Simulation summary

- amorphous InGaZnO4, Zn atom (bonded to 3 O and 1 H; to 4 O without the defect; 2.00 Å from the defect) at an O vacancy holding one H (charge +1; as H on metal; the missing O was bonded to 1 In, 1 Ga and 1 Zn; nearest metals Ga at 1.7 Å, Zn at 2.1 Å, In at 2.3 Å, Zn at 2.8 Å and Zn at 3.0 Å): LAK on r²SCAN geometries (remark: such values missed their lab check; a learned potential made the glass) electric quadrupole interaction constant C_Q(⁶⁷Zn) 42.1 MHz